Simulation summary

DD-RSH-CAM predicts that monoclinic PtSe2 (P2_1/c) has a calculated band gap of 1.85 eV. As measured, PtSe2 (1T, P-3m1) has a band gap of 0.62 eV (film, bilayer, scanning tunneling spectroscopy).
HSE06 gives A15 AuV3 (-1% uniaxial strain along [110]) a calculated band gap of 0.00 eV. When unstrained AuV3 (A15, Pm-3n) is measured, the band gap is 0 eV (a metal, no gap).
HSE06 predicts that tetragonal ClErO4Sb2 (P4/mmm) has a calculated band gap of 1.76 eV.
HSE06 predicts that monoclinic O6Sr2TiW (C2/m) has a calculated band gap of 0.00 eV.
HSE06 gives tetragonal Hf2O8SnZr (P-42m) a calculated band gap of 5.72 eV.
PBEsol+DMFT gives tetragonal Co4Ga3Mn (P4/mmm) a calculated band gap of 0.00 eV.
HSE06 predicts that orthorhombic AlGa4InN6 (Cmmm) (-1.6% uniaxial strain along [001]) has a calculated band gap of 1.39 eV.
r2SCAN+D3(BJ) predicts that rhombohedral AgLuS2 (R-3m) has a calculated band gap of 2.44 eV.
HSE06+D3 gives C2Cl16Si6 (P-1) a calculated band gap of 5.97 eV.
HISS gives monoclinic IrNi2PtSc2 (C2/c) (+1.12% shear strain between [001] and [010]) a calculated band gap of 0.00 eV.
PBEsol predicts that monoclinic Ge2Te5 (C2/m) (+1.8% shear strain between [100] and [010]) has a calculated band gap of 0.00 eV.
PBEsol+D3(BJ) predicts that orthorhombic O3SnSr (Imma) (+3.6% uniaxial strain along [010], other dimensions held) has a calculated band gap of 1.41 eV. Experimentally, unstrained O3SnSr (Pnma) has a band gap of 3.93 eV.